Simulation summary

When the (11-20) surface of Li2UN2 (space group P-3m1) (8.6 Å film) is calculated with LDA+SOC, the density of states within about 0.2 eV of the Fermi level is 1.137 states/eV per atom, the largest spin moment on one atom is 1.170 μB and the largest orbital moment on one atom, in size is 1.376 μB.